CH3CH2I* → CH2CH2I* + H* on Ir(111) with 2.5 Me-amd per nm² (1.61 nm² cell, Me-amd: N,N'-dimethylacetamidinate) was studied in r2SCAN+rVV10//rev-vdW-DF2 (remark: the same calculation in rev-vdW-DF2 missed its lab check on clean surfaces' barriers; the clean surface's cell may differ in width), where its energy of the transition state less that on the clean surface, both relative to the gas equals 1.08 eV.
the reaction Mo(PF3)6* → Mo(PF3)5* + PF3* on Mo(110) precovered with 6.8 O per nm² (1.75 nm² cell) was studied in rev-vdW-DF2 (remark: this method missed its lab check on clean surfaces' barriers; the clean surface's cell may differ in width; the clean surface's value is doubtful), where its energy of the transition state less that on the clean surface, both relative to the gas equals 0.26 eV.
Within r2SCAN+rVV10//rev-vdW-DF2, the reaction Rh(cod)(Cp)* → Rh(Cp)* + cod* on Rh(111) precovered with 7.6 O per nm² (1.57 nm² cell, cod: 1,5-cyclooctadiene) (remark: the same calculation in rev-vdW-DF2 missed its lab check on clean surfaces' barriers; the layer has a lower arrangement that the search missed; the saddle has no imaginary mode on a rigid slab; the energy of spin polarization is rev-vdW-DF2's; the search may have missed a lower arrangement of the layer; DFT didn't follow the whole path; the slab's lower magnetic state isn't used; the clean surface's value is doubtful) is found to have an energy of the transition state less that on the clean surface, both relative to the gas of 0.42 eV.
HCHO* → CH2* + O* on Ru(0001) with 1.3 hfac ligands per nm² preadsorbed (1.59 nm² cell, hfac: hexafluoroacetylacetonate) was studied in optB88-vdW//rev-vdW-DF2 (remark: the same calculation in rev-vdW-DF2 missed its lab check on clean surfaces' barriers; the clean surface's cell may differ in width), where its energy of the transition state less that on the clean surface, both relative to the gas equals 0.05 eV.
H loss from adsorbed SiH3Cl to give SiH2Cl* and H* on the Co/Si termination of CoSi(100) in the presence of preadsorbed Si (13.7 atoms nm⁻²) (periodic surface cell of 1.17 square nanometres) was studied in RPBE//rev-vdW-DF2 (remark: it binds differently on the clean surface), where its energy of the transition state less that on the clean surface, both relative to the gas equals 1.34 eV.
Within RPBE//rev-vdW-DF2, SiH2I2* → SiHI2* + H* on tetragonal MoSi2(112), Si-terminated, 9.7 CO nm⁻² precoverage (periodic surface cell of 1.24 square nanometres) (remark: the layer has a lower arrangement that the search missed; the surface itself rearranges; counts from the reactant's rearranged layer; the top may be too high, as its layer is in a higher form than the reactant's; may include a further rebuilding of the surface; the clean surface was searched harder than the layer; it binds differently on the clean surface) is found to have an energy of the transition state less that on the clean surface, both relative to the gas of 4.39 eV.